Formula  Symmetry  System  Method  Mean outward shift of the defect site's first shell of neighbours [Å]  Largest shift of a host atom [Å]
Al6NP4As  Pm, No. 6  neutral P-on-As antisite defect, 48-atom supercell  r²SCAN  -0.056  0.063
CdO  Pmmn, No. 59  neutral O-site vacancy (site 2 of 2), 24-atom supercell  r²SCAN  -0.173  0.291
Hg3S2Se  Cm, No. 8  neutral Hg-site vacancy (next to 2 S and 2 Se), 36-atom supercell  r²SCAN  -0.205  0.288
CdZn6Te7  R3m, No. 160  neutral Te-site vacancy (site 3 of 7), 42-atom supercell  GGA-PBEsol  -0.395  0.891
ZrCoZnIn  F-43m, No. 216  neutral Zn-on-Zr antisite defect, 32-atom supercell  r²SCAN  -0.147  0.260
VRh7  Fm-3m, No. 225  neutral vanadium-site vacancy, 32-atom supercell  r²SCAN  0.027  0.027
MgCd3S2Se2  R3m, No. 160  neutral Cd-site vacancy (next to 4 Se), 32-atom supercell  r²SCAN  -0.190  0.262
Ag4Cu  I4/mmm  neutral Cu-on-Ag antisite (next to 8 Ag and 4 Cu), 25-atom cell  r²SCAN  -0.059  0.108
CaMg2MnSe4  Fmmm  neutral Mg vacancy, 32-atom cell  r²SCAN  0.146  0.341
TaMn4Ru  F-43m  neutral Ta-on-Ru antisite, 24-atom cell  r²SCAN  0.027  0.051
CaCu4In8  C2/m, No. 12  neutral Cu-site vacancy, 26-atom supercell  r²SCAN  -0.002  0.206
ZrTiN2  P-3m1, No. 164  neutral Ti-on-Zr antisite defect, 32-atom supercell  r²SCAN  -0.050  0.056